Calculated properties

We ran r2SCAN+rVV10 on O-deficient t-Hf0.5Zr0.5O2 (P42/nmc) with 1.56% of O sites vacant and uncompensated (lattice-matched to the polar phase's (111) plane under -2% biaxial strain, own minimum-energy orientation, cation disorder from a single Hf16Zr16O63 SQS) (remark: the tetragonal cell is distorted, and is tetragonal only on average) and found that its mean Bader charge on O atoms is -1.35 e. When an O atom (bonded to 2 In and 2 Zn at 2.04 to 2.15 Å) in amorphous indium-zinc oxide (1:2 In:Zn) (undefected host, quenched structure no. 3) is calculated with r2SCAN with semicore states (remark: such values missed their lab check; a learned potential made the glass), the ¹⁷O NMR quadrupolar coupling parameter C_Q is 1.56 MHz. When a single Sb adatom at a close-packed step of Au(100) is calculated with transition-state theory on r2SCAN+rVV10 (remark: this method missed its lab check on barriers), the edge-diffusion jump rate per path along the base of the step at 25 °C is 50000 s⁻¹, the edge-diffusion jump rate per path along the base of the step at 100 °C is 1.8e+06 s⁻¹, the edge-diffusion jump rate per path along the base of the step at 250 °C is 1e+08 s⁻¹ and the edge-diffusion jump rate per path along the base of the step at 400 °C is 1e+09 s⁻¹. We ran optB86b-vdW on r2SCAN geometries on V on Si's site in NiSi2 [Fm-3m] (remark: not checked against measurements) and found that its defect formation energy of dissolved V, chemical potentials fixed by bulk V and bulk Si is 0.35 eV. We ran r2SCAN+rVV10//rev-vdW-DF2 on the elementary step AlH(CH3)2* → AlH(CH3)* + CH3* on the Al/Rh termination of RhAl(110) in the presence of 15.8 preadsorbed Rh atoms/nm² (1.01 nm² of surface per periodic cell) (remark: this method puts whole depositions too far uphill; a bond is so stretched that an adsorbate may be little more than its pieces; a pose with a barely broken bond is lower; an adsorbed state may be short-lived; it may split as it lands) and found that its reaction energy for separately adsorbed reactants and products is -0.54 eV. We ran r2SCAN meta-GGA on an In atom (bonded to 6 O; to 5 O without the defect; 3.43 Å from the defect) at an O vacancy holding one H (charge +1; as H on metal; the missing O was bonded to 1 In, 2 Ga and 1 Zn; nearest metals Ga at 1.8 Å, Zn at 2.2 Å, In at 2.4 Å, Ga at 3.1 Å and Zn at 3.5 Å) in amorphous In-Ga-Zn oxide (In:Ga:Zn = 2:3:1) (remark: not checked against measurements; a learned potential made the glass; includes a lasting rearrangement of the glass; without the cell's charged background, about 0.2 eV higher per unit of positive charge; with the core hole its sign may differ) and found that its initial-state In 1s core-level shift (CLS) from the mean In binding energy in the defect-free film is 0.16 eV and its initial-state In 1s core-level shift (CLS) from the same atom's binding energy in the pristine structure is -0.02 eV. We ran HSE06 hybrid DFT on O vacancy with added S near the amorphous HfO2/amorphous InGaZn4O7 interface (z = 0.6 Å into amorphous InGaZn4O7, with z = 0 at interface 1) (remark: one site in one model; shallow levels aren't counted; the passivant doesn't stay bonded at the defect; includes a wider rearrangement of the stack; a more oxidized form may be more stable; a charge that is stable in HSE06 wasn't tried in r2SCAN) and found that its stable charge state at the VBM of amorphous InGaZn4O7 is 6 e. We ran r2SCAN ΔSCF on HSE06 geometries on a Ga atom (bonded to 4 O at 1.85 to 1.93 Å; 2.3 Å from the defect's centre; 1.1 Å into the amorphous InGa3Zn2O8 from the interface) at an O vacancy with added 2 H (charge +4; 0.4 Å into the amorphous Al2O3 from the interface) in a stack of amorphous InGa3Zn2O8 with an amorphous Al2O3 overlayer (remark: atoms' shifts narrowly missed their lab check; one small model of the interface; includes a wider rearrangement of the stack; an unsure alignment; the passivant doesn't stay bonded at the defect) and found that its core-level shift (CLS) of Ga 2p from its mean binding energy inside the pristine (defect-free) amorphous InGa3Zn2O8 is 1.08 eV. When a neutral Sc atom on Ga's site in H-covered GaN(000-1) (H on three top atoms in four, 1.05 nm² cell) is calculated with RPBE//r2SCAN+rVV10 (remark: r2SCAN+rVV10 missed its lab check), the E_seg(6→2), negative = favourable is 0.00 eV and the ΔE_seg (L6 → L4), <0 favourable is -0.02 eV. When the reaction InMe3 → InMe2* + Me* (dissociative adsorption) on O(2×2)/Ru(0001) (θ = 0.25 ML, hcp hollow) (cell cross-section 1.01 nm² parallel to the surface) is calculated with rev-vdW-DF2//r2SCAN+rVV10 (remark: r2SCAN+rVV10 missed its lab check on barriers; a barrierless path may exist; a higher saddle may lie on the way; the saddle covers only a later part of the step; the saddle covers only part of the step; the saddle may be that of another motion), the backward reaction barrier is 0.22 eV. We ran PBEsol on r2SCAN geometries on Hf on Ru's site in amorphous Ru70Ta30 (mean over sites) (remark: not checked against measurements; a learned potential made the glass; only 2 sites gave a value; sites were chosen for an easy hop of the host's atom) and found that its migration energy for exchange with a neighbouring Ru vacancy is 0.17 eV. When the aqueous cleavage of the Si-N bond of SiF3-NHSi(NH2)3 (a cluster model of silicon nitride) by acid hydrolysis with H3O⁺ (3 further explicit waters, etchant at 1 mol/L, associative path) is calculated with ωB97M-V/SMD//B3LYP-D4 (remark: this method missed its lab check), the ΔG_TS4 relative to the sum of the isolated reactants (Si-N scission, T = 25 °C) is -24.2 kJ/mol and the G(product complex) − G(separated reactants) at 25 °C is -64.4 kJ/mol. We ran RPBE at r2SCAN's lattice on N on O's site next to a vacancy of Y in cubic Y2O3 [Ia-3] (charge 0, C1 symmetry, local vibrational mode: the only one, mainly a stretch of O-N) (remark: its lab check passed, but had no case like this) and found that its harmonic wavenumber is 1410 1/cm. When the first intermediate in the aqueous cleavage of the Ti-O bond of TiF3-OSi(OH)3 (a cluster model of a silicate of Ti) by H2O2 (keeping its O-O bond) (3 further explicit waters, etchant at 1 mol/L, a path on which the metal first binds the new group; at this point: with the bond whole and a new group other than water on the metal) is calculated with ωB97M-V/SMD//B3LYP-D4, the Wiberg index of the scissile Ti–O bond to the leaving group is 0.92, the IAO net charge q(Ti) of the central atom is 1.61 e and the q_IAO(leaving O) is -0.88 e. We ran PBEsol on HSE06 geometries on Si on Zr's site next to Y on Zr's site in monoclinic ZrO2 [P21/c] (charge 0, spin 1/2, about C1 symmetry, nucleus: Si with 4 O at 1.63 to 1.69 Å, part of the defect, 3.23 Å from the atom with the most spin) (remark: a lower, rearranged state exists) and found that its site spin magnetisation (Voronoi-cell integration) is 0.000 electrons. When the complex formed by a substitutional Ga dopant and a substitutional S dopant in diamond cubic silicon [Fd-3m] (charge 0, spin 1/2, about C3v symmetry, nucleus: Si with 4 Si at 2.36 to 2.37 Å, 5.88 Å from the atom with the most spin, mean of 6 alike) is calculated with HSE06 hybrid DFT (remark: probably depends on the cell's size; the isotropic part lacks core polarization), the ²⁹Si HFC Axx (principal value of smallest magnitude) is -18.4 MHz, the middle principal silicon-29 HFC value by magnitude is -18.6 MHz and the largest-magnitude principal component of A(²⁹Si) is -20.0 MHz. We ran HSE06 on r2SCAN geometries on an In atom (neighbours O at 2.08, 2.09 and 2.16 Å; H at 1.73 Å; nearest metal In at 3.35 Å; 1.73 Å from the defect) at an O vacancy holding one H (charge +1; as H on metal; the missing O was bonded to 4 In; nearest metals In at 2.0 Å, In at 2.5 Å, In at 2.6 Å, In at 3.4 Å and In at 4.2 Å) in In-Ga-Zn oxide (amorphous, 10:1:1 metal atomic ratio) (remark: such values missed their lab check, which had only other elements; a learned potential made the glass) and found that its ¹¹⁵In quadrupole coupling C_Q (eQV_zz/h) is -422 MHz and its electric-field-gradient (EFG) asymmetry η is 0.66. When the Si(SiH3)(OH)2-SiH3 + HO2⁻ reaction in water (Si–Si bond oxidation, silicon cluster model) (stepwise oxidation mechanism, 2 additional explicit waters, etchant concentration 1 mol/L) is calculated with ωB97M-V/SMD//B3LYP-D4 (remark: this method missed its lab check), the free energy of activation ΔG_act (25 °C, max. rise from reactants or any prior minimum) is 17.9 kJ/mol and the per-bond log10 TST rate (rate in s⁻¹) for 1 M etchant at T = 25 °C is 9.7. When a free-standing (100) slab of polar orthorhombic (Pca21) HfO2 with 6 cation layers (polar axis c, 1×2 cell, bare, doped with 1 N for O and 1 F for O per 51 Å² cell, dopants in the outermost cation layer) is calculated with LDA on r2SCAN+rVV10 geometries (remark: not checked against measurements), the solution energy of N taking up HF and NH3 and giving off H2O is 0.977 eV per N and the doping-induced shift of the dopant-side vacuum level relative to the far-side vacuum level is -0.44 eV. We ran r2SCAN+rVV10 on the ligand transfer F* + Ga(NMe2)3 → NMe2* + GaF(NMe2)2, which hands NMe2 to a top Li atom (originally bonded to 5 F) on LiF(100) (1.18 nm² cell) and found that its zero-point energy correction to the pre-reaction adsorption energy is -0.01 eV. When H loss from adsorbed Si2H6 to give SiH3SiH2* and H* on the Ni/Si termination of NiSi(111) after preadsorption of 1.7 CH2CHCH2/nm² (1.16 nm² of surface per periodic cell) is calculated with harmonic transition-state theory on r2SCAN+rVV10//rev-vdW-DF2 (remark: the same calculation in rev-vdW-DF2 missed its lab check on clean surfaces' barriers; an adsorbed state may be short-lived; it may split as it lands), the base-10 logarithm of the forward reaction rate constant in s⁻¹ at 200 °C is 12.6, the base-10 logarithm of the forward reaction rate constant in s⁻¹ at 300 °C is 12.3 and the base-10 logarithm of the forward reaction rate constant in s⁻¹ at 400 °C is 12.2. When the complex formed by Al-site C and Al-site Mg in sapphire (alumina) (charge +2, spin 1, about C1 symmetry, nucleus: O with 2 Al at 1.85 to 1.90 Å and 1 Mg at 1.97 Å, with the most spin) is calculated with PBEsol on HSE06 geometries, the a_iso(¹⁷O) is -13.1 MHz, the ¹⁷O anisotropic hfi parameter (A∥ − a)/2 is -46.5 MHz, the ¹⁷O quadrupole coupling constant is -9.49 MHz and the site spin magnetisation (Voronoi-cell integration) is 0.636 electrons. When intermediate 2 of the H3O⁺-assisted Hf-O bond cleavage of Hf(OH)F2-OHf(OH)3, a cluster model of HfO2, by HF in water (3 further explicit waters, etchant at 1 mol/L, its parts already together, a path on which the metal first binds the new group; at this point: with the bond whole and a new group other than water on the metal) is calculated with ωB97M-V/SMD//B3LYP-D4, the Wiberg index of the scissile Hf–O bond to the leaving group is 0.49, the IAO net charge q(Hf) of the central atom is 1.91 e and the q_IAO(leaving O) is -0.81 e. When the gas-phase ion-pair formation e⁻ + ZnMe(NMe2) → ZnMe⁻ + NMe2⁺ (rearranged) + e⁻ is calculated with PBE0-D3(BJ)//ωB97X-D3(BJ) (remark: not checked against measurements), the thermodynamic energy threshold E_thr at 0 K is 7.94 eV. We ran ωB97M-V/SMD//B3LYP-D4 on the first intermediate in the aqueous cleavage of the Si-N bond of Si(OH)3-NHSiH3 (a cluster model of silicon nitride) by acid hydrolysis with H3O⁺ (4 further explicit waters, etchant at 1 mol/L, associative path; at this point: adduct) and found that its Wiberg index of the scissile Si–N bond to the leaving group is 0.43, its IAO net charge q(Si) of the central atom is 1.86 e and its q_IAO(leaving N) is -0.94 e. When the complex formed by a vacancy on the P sublattice and H at an interstitial site in zinc-blende indium phosphide [F-43m] (charge +1, spin 1/2, about Cs symmetry, nucleus: P with 4 In at 2.54 to 2.56 Å, 2.56 Å from the atom with the most spin, mean of 2 alike) is calculated with HSE06 hybrid DFT (remark: this charge is never the stable one; the isotropic part lacks core polarization), the isotropic ³¹P hyperfine coupling constant is 126 MHz and the b(³¹P) (A∥ = a + 2b) is 22.6 MHz. We ran HSE06 on r2SCAN geometries on an O atom (neighbours Zn at 1.91 Å (which has 3 O), Zn at 1.97 Å (4 O), Zn at 2.02 Å (4 O), Zn at 2.03 Å (4 O); 2.91 Å from the defect) at an O vacancy holding one H (charge +1; as H on metal; the missing O was bonded to 1 In and 3 Zn; nearest metals Zn at 1.8 Å, Zn at 2.0 Å, In at 2.4 Å, Zn at 2.5 Å and Zn at 3.0 Å) in amorphous indium-zinc oxide (1:3 In:Zn) (remark: such values missed their lab check; a learned potential made the glass) and found that its ¹⁷O NMR quadrupolar coupling parameter C_Q is -1.92 MHz and its electric-field-gradient (EFG) asymmetry η is 0.86. We ran HSE06 on r2SCAN geometries on a Ga atom (bonded to 4 O; 3.78 Å from the defect) at interstitial H (charge -1; as H on metal; nearest metals Ga at 1.5 Å, In at 2.3 Å, Ga at 3.2 Å, In at 3.3 Å and Ga at 3.3 Å) in amorphous In-Ga oxide (In:Ga = 1:1) (remark: such values missed their lab check; a learned potential made the glass; usually not the lowest form at this charge) and found that its C_Q (e²qQ/h) of ⁷¹Ga is -10.1 MHz. We ran RPBE ΔSCF on r2SCAN+rVV10 geometries on a Ti atom (in C9H21O3Ti; bonded to 3 O, and to N of the surface) of the adsorbed product of the step Ti(OiPr)4 → Ti(OiPr)3* + OiPr* on TiN(100) (clean surface) (adsorbed at a surface density of 0.86 × 10¹⁴ per cm²) (remark: its lab check passed, but had no case like this; not fully relaxed in its magnetic state; the product may have lower forms; less sure for a transition metal in a compound) and found that its Ti 2p3/2 relative binding energy (substrate line set to zero) is 0.02 eV. When a Ga atom (bonded to 4 O at 1.82 to 1.89 Å) (the higher in coupling of 2 such) in In-Ga-Zn oxide (amorphous, 1:3:6 metal atomic ratio) (undefected host, quenched structure no. 7) is calculated with LAK on r2SCAN geometries (remark: such values missed their lab check; a learned potential made the glass), the C_Q (e²qQ/h) of ⁷¹Ga is 17.0 MHz. When an excess Sb atom in non-crystalline La2O3 (charge state 0, averaged over the lowest-energy site in each cell) is calculated with PBEsol on r2SCAN geometries (remark: not checked against measurements; a learned potential made the glass; the glass settled further in some cells; this method may prefer other sites), the solution energy with bulk antimony as the reference state is 0.66 eV and the incorporation energy relative to an isolated Sb atom is -2.44 eV. We ran rev-vdW-DF2 on N adatom on Ir(211) precovered with 9.1 NH per nm² (1.09 nm² of surface per periodic cell) and found that its d_min(N–Ir), adsorbate N to surface Ir is 1.94 Å.